With r2SCAN, we obtain for an O atom (neighbours Ga at 1.95 Å (which has 4 O), In at 2.11 Å (5 O), In at 2.21 Å (5 O), In at 2.35 Å (6 O); 2.15 Å from the defect) at an O vacancy (charge +1; the missing O was bonded to 4 In; nearest metals In at 2.1 Å, In at 2.2 Å, In at 2.4 Å, In at 2.5 Å and Ga at 3.4 Å) in non-crystalline In-Ga oxide of metal composition In:Ga = 2:1 (remark: a learned potential made the glass; it may ionize in a larger cell; this form is never the stable one in HSE06) a s-orbital spin population in the atom's PAW sphere of 0.007 electrons and a p-orbital spin population in the atom's PAW sphere of 0.030 electrons.

Calculations on an O atom (neighbours Zn at 2.06 Å (which has 4 O), Zn at 2.06 Å (4 O), In at 2.17 Å (5 O), In at 2.19 Å (5 O); 2.94 Å from the defect) at an O vacancy holding one H (charge 0; as H on metal; the missing O was bonded to 3 In and 1 Ga; nearest metals Ga at 2.2 Å, In at 2.4 Å, In at 2.5 Å, In at 2.6 Å and Zn at 3.1 Å) in amorphous InGaZnO_x (In/Ga/Zn molar ratio 1/2/1) with r2SCAN (remark: a learned potential made the glass; it may ionize in a larger cell; this form is never the stable one in HSE06) yield a s-orbital spin population in the atom's PAW sphere of 0.011 electrons and a p-orbital spin population in the atom's PAW sphere of 0.074 electrons.

Calculations on an O atom (neighbours Ga at 1.88 Å (which has 4 O), Ga at 1.91 Å (4 O), Zn at 1.97 Å (3 O); 5.93 Å from the defect) at an O vacancy holding one H (charge 0; as H on metal; the missing O was bonded to 2 Ga and 2 Zn; nearest metals Zn at 1.8 Å, Zn at 2.2 Å, Ga at 2.7 Å, Ga at 3.1 Å and Ga at 3.4 Å) in amorphous InGaZnO_x (In/Ga/Zn molar ratio 1/3/6) with r2SCAN (remark: a learned potential made the glass; this form is never the stable one in HSE06) yield a s-orbital spin population in the atom's PAW sphere of 0.010 electrons and a p-orbital spin population in the atom's PAW sphere of 0.054 electrons.

With LAK on r2SCAN geometries, we obtain for an In atom (neighbours O at 2.09, 2.09, 2.12, 2.13 and 2.23 Å; nearest metal Ga at 2.98 Å; 2.83 Å from the defect) at interstitial H (charge 0; as H on metal; nearest metals Zn at 1.7 Å, In at 2.6 Å, In at 2.8 Å, In at 3.0 Å and Ga at 3.2 Å) in amorphous InGaZnO4 of low density (4.75 g/cm³) (remark: a learned potential made the glass; the structure isn't a minimum in HSE06; this form is never the stable one in HSE06) a s-orbital spin population in the atom's PAW sphere of -0.002 electrons, a p-orbital spin population in the atom's PAW sphere of -0.002 electrons and a d contribution to the atomic spin moment inside the PAW sphere of 0.000 electrons.